Calculated properties

GGA-PBE predicts that SnGe2Si3N8 (Pm) (+3.6% biaxial strain in the (001) plane) (remark: doubtful) has a hole mass (harmonic mean over directions) of 1.404 m_e.
CHGNet 0.3.0 (machine-learned potential) gives palladium cobalt nickel oxide (PdCo2NiO4) (P2/m) (-2.25% biaxial strain in the (100) plane, other dimensions held) an energy relative to the unstrained cell of 17.19 meV/atom and a mean in-plane stress, positive in tension of -12.98 GPa.
WC predicts that lanthanum bismuth aluminum oxide (LaBiAl2O6) (P4/mmm) has a volume of 10.7 Å³ per atom.
PET-OMat-S (machine-learned potential) predicts that hafnium ruthenium nitride (HfRuN2) (P4/mmm) has a formation energy of -0.67 eV per atom.